Formula, Space group, Case, Method, Electronic density of states near the Fermi level (within about 0.2 eV) [states/eV per atom], Average band velocity magnitude at EF [10⁵ m/s]
MnTaNb, P3m1, in the unit cell of TiTaNb, HSE, 0.617, 5.616